First-principles data

Task: estimate the r2SCAN result for Ti4Rh5Al in P4/mmm.
Answer: N(EF) 1.01 per eV per atom

Q: What does r2SCAN+rVV10 give for YLaSb in I4/mmm, No. 139?
A: The N(EF) is 0.71 per eV per atom.

Task: estimate the r2SCAN result for Ca3Mg7Ga4 in C2/m.
Answer: N(EF) 0.42 per eV per atom

Q: What does r2SCAN give for Pd21La2Si6 in Fm-3m, No. 225?
A: The N(EF) is 0.46 per eV per atom.

Q: What does r2SCAN give for Ga2Zn2Mg7 in C2/m, No. 12?
A: The N(EF) is 0.34 per eV per atom.

Q: What does r2SCAN give for ZrRhPdPt in Pmmm?
A: The N(EF) is 0.82 per eV per atom.

Task: estimate the r2SCAN+rVV10 result for FrCoS2 in Immm.
Answer: N(EF) 0.27 per eV per atom

Q: What does r2SCAN give for Mo4Fe3 in P6/mmm?
A: The N(EF) is 0.95 per eV per atom.